At the r2SCAN meta-GGA level, the sodium mercury arsenide NaHgAs in P6_3/mmc shows a ΔHf of -0.3 eV/atom.
According to DFT (PBEsol), the cesium platinum oxide CsPt2O4 in I4_1/a has a mean atomic volume of 17 A^3/atom.